crystal  case  theory  remark  impurity segregation energy with respect to the substitutional position in bulk Mo (negative = attractive) [eV]
Zr impurity at the bcc Mo Σ7 (321)[-111] symmetric tilt GB  substitutional at a Mo site 2.3 Å from the GB plane, one solute per 0.93 nm²  r2SCAN  this method missed its lab check  -0.47